Calculated properties

Compound  Space group  Functional  Remark  Result
monoclinic PrDyYb2S6  P2_1/m  HSE06 hybrid DFT  4f levels left out  calculated bandgap energy 1.50 eV
orthorhombic TaV6Ru5  Immm  r2SCAN meta-GGA  -  NN V–Ru separation 2.57 angstrom; NN Ta–V separation 2.61 angstrom
tetragonal Fr2ZnF5  P4/mmm  r2SCAN meta-GGA  -  electron effective mass mn* (density of states) 15 m0; conduction-band effective DOS at 300 K 1.4e+21 cm⁻³; valence-band hole effective mass 2.7 m0; mh* (DOS) 11 m0; valence-band effective DOS at 300 K 9.4e+20 cm⁻³; splitting between the top valence band and the next same-spin band 0.36 eV
tetragonal MgHfIrPt  I-4m2  r2SCAN meta-GGA  -  DOS at the Fermi level (SOC included) 0.24 per eV per atom; cohesion energy calculated with SO coupling 5.77 eV/atom